DFT results

At the r2SCAN+rVV10 level, a (310) slab of AgCdInS3 in No. 20 shows an ionization energy (IE) calculated with a semilocal XC functional of 5.99 eV and a semilocal electron affinity χ = E_vac − EC of 4.98 eV. According to r2SCAN+U, Ca8YCr7F40 in No. 2 has a formation energy of -3.64 eV atom⁻¹. According to HSE06 hybrid DFT, YSbSe3 in No. 62 has a calculated band gap of 1.70 eV. At the r2SCAN meta-GGA level, an isolated Cu solute atom in Zr2NbB6 in No. 191 shows a solution energy of Cu of 1.08 eV, a solution energy of Cu at the solubility limit of 1.08 eV, a V(cell with one Cu solute) − V(pristine cell) of 8.1 Å³ and a ΔH_sol(saturation) − ΔH_sol(elemental reference) of 0.00 eV. At the r2SCAN meta-GGA level, Cs2HgTe in No. 225 shows a magnetic moment of 0.00 μ_B/atom. At the r2SCAN meta-GGA level, TbCuGa2 in Cmcm shows a theoretical density of 8.55 g/cm^3, an energy above the lowest-energy combination of other phases of 37 meV/atom and a DOS at EF of 0.40 per eV per atom. According to r2SCAN meta-GGA, the neutral V(S) defect in In2SeS2 in No. 9 (S-rich limit) has an E_f of 1.67 eV. According to HSE06 with spin-orbit coupling, CdAlSbTe in No. 160 has a ΔEg (smallest vertical gap minus band gap, HSE06 with SOC) of 0.00 eV and a decrease in the HSE06 bandgap on including SOC of 0.26 eV.